First-principles data

According to MS1, Pt2Te3Se [Pmc21, No. 26] (remark: doubtful: it includes the strain energy of another functional's geometry) has a formation energy referenced to the Pnma phases of PtTe2 and PtSe2 of -6.283 meV atom⁻¹.

At the HSE06+D3(BJ) level, a Br substitutional on Te (Br_{Te}) (next to 1 Ti and 2 Zr) in TiZr2HfTe8 [P2/m, No. 10] (1/16 substitution) (remark: doubtful: it includes the strain energy of another functional's geometry) shows a substitutional energy of -0.74 eV.

At the DFT (LDA) level, a Bi substitutional on Se (Bi_{Se}) (site 2 of 3) in Hf2Se3Te [Pm, No. 6] (1/12 substitution) (remark: doubtful: it includes the strain energy of another functional's geometry) shows a substitutional energy of 2.56 eV.

At the DFT-PBEsol level, a neutral O vacancy (V_{O}) (4-fold site) in Ni3O4 [Cmmm, No. 65] (supercell size: 28 atoms, chemical potential limit: O-rich) (remark: doubtful: the cells may be in different spin or electronic states, so their differences needn't come from the stated change) shows a formation energy of 0.97 eV.

According to DFT-r2SCAN, stannite copper cadmium germanium sulfide (100) (5.5 Å thick) has a surface formation energy of 0.81 J/m^2.

According to DFT-PBEsol, Sn3Yb (111) [Pm-3m, No. 221] (8.0 Å thick) has an E_vac − EF of 3.86 eV.

At the DFT-PBEsol level, BaGeP2 [I-42d, No. 122] shows a stiffness matrix element C13 of 29.01 GPa, a stiffness matrix element C33 of 53.29 GPa, a stiffness matrix element C44 of 19.39 GPa, a Hill-averaged Poisson ratio of 0.298, a longitudinal wave velocity of the polycrystalline aggregate of 4.269 km s⁻¹ and a polycrystalline shear wave velocity of 2.288 km s⁻¹.

According to DFT-HSE06, the (100) surface of SrLa7 [Immm] (5.5 Å film) has an E_vac − EF of 2.72 eV.

At the DFT (LDA) level, AlIr2NbCa (100) [I-4m2, No. 119] (4.1 Å thick) shows a theoretical electronic band gap of 0.00 eV.

At the DFT-PBEsol level, yttrium tantalate (110) [I41md, No. 109] (12.2 Å thick) shows a VBM depth below vacuum of 7.11 eV.

At the LDA+SOC level, InNi2U (110) [Fm-3m, No. 225] (4.5 Å thick) (remark: doubtful: the run may have ended in a false, metastable or unconverged electronic or spin state) shows a D(E) averaged from about 0.2 eV below to about 0.2 eV above EF of 2.688 states/eV per atom and a largest single-site spin moment (m_max) of 0.002 μ_B.

At the DFT-HSE06 level, an Au substitutional on Pd (Au_{Pd}) in Ga2Pd2LaBa [P-3m1, No. 164] (1/8 substitution) shows a D(E) averaged from about 0.4 eV below to about 0.4 eV above EF of 0.663 states/eV per atom.